First-principles data

- monoclinic Sc8As4SbPSe2 (C2/m, #12): DFT (LDA) (remark: doubtful: it includes the strain energy of another functional's geometry) energy of mixing from Sc4As2PSe and Sc4As2SbSe in the P2/m structure 10.05 meV/atom